Calculated properties

compound  symmetry  system  functional  strain normal to the (0001) plane [%]
La2PbSnO6  R-3, rhombohedral  (0001) in-plane biaxial strain of -1%  DFT (PBEsol)  0.802
BaTiTe3  P63/mmc, hexagonal  (0001) in-plane biaxial strain of -1%  r2SCAN meta-GGA  0.646
Hf3V2N5  R-3m  +1% biaxial strain in the (0001) plane  DFT (PBEsol)  -0.865
TaVN2  P-6m2, hexagonal  (0001) in-plane biaxial strain of +2%  r2SCAN meta-GGA  -0.590
MoSeTe  P-3m1, trigonal  (0001) in-plane biaxial strain of -2.4%  PBE+D3(BJ)  1.076
MnBi2P2I2  R-3m, rhombohedral  (0001) in-plane biaxial strain of -0.5%  rev-vdW-DF2  0.296
Mo3ReS5Se3  P3m1, trigonal  (0001) in-plane biaxial strain of -1.6%  PBE+D3(BJ)  0.669
LaYO3  P3m1, trigonal  (0001) in-plane biaxial strain of +1%  DFT (PBEsol)  -1.193
MgInAlO4  R3m  -0.8% biaxial strain in the (0001) plane  DFT (PBEsol)  0.695
brizziite (NaSbO3)  -  (0001) in-plane biaxial strain of +2.4%  DFT (PBE)  -1.218
ScTaMn4  P-6m2, hexagonal  (0001) in-plane biaxial strain of +0.8%  DFT (PBEsol)  -0.810
WMoS4  P-6m2  -2.4% biaxial strain in the (0001) plane  PBE+D3(BJ)  0.817